ordered In0.5Al0.5P in P-4m2, #115 by revPBE => mean electron effective mass 0.16 m_e
Co6FeMn in Pmm2, #25, 2/2 SL by PET-OMat-S (machine-learned potential) => formation energy 0.04 eV/atom
tungsten disulfide, 2D sheet, bilayer, 180° twist, S on top of W by r²SCAN+rVV10 => electron affinity 3.96 eV
molybdenum ditelluride, 2D sheet, bilayer, one layer rotated by 180°, Te at the hollow site by r²SCAN => ionization energy 5.01 eV